Crystal & Space group & System & Theory & Result & observed \\
\hline
Na$_2$AgCuO$_4$ & Amm2 & +1.5% (100) biaxial strain & GGA-PBE & unit cell dimension a 5.647 Å; lattice parameter b 3.793 Å; cell length c 11.31 Å; crystal density 3.858 g/cm³; avg. NN distance r$_{NN}$ 2.020 Å; shortest Na–neighbor distance in the first coordination shell 2.384 Å & - \\
FeCo3S8 & R-3 & +2% biaxial strain in the (0001) plane & DFT-LDA & magnetic moment per atom 0.2 Bohr magnetons per atom & - \\
TaTi$_2$N$_3$ & R32 & - & PET-OMat-S (machine-learned potential) & C$_{44}$ 161.3 GPa; VRH Poisson's ratio 0.219; isotropic aggregate V$_P$ 7.857 km s⁻¹; aggregate shear-wave velocity V$_S$ 4.711 km s⁻¹; Debye characteristic temperature from elastic data 715.8 K & - \\
27R-SiC & R3m & +3% (0001) biaxial strain & LAK & direction-averaged hole mass m$_h$ (harmonic mean) 0.507 m_e & SiC (6H, P63mc): hole mass = 1 m_e (p-type, Hall measurements) \\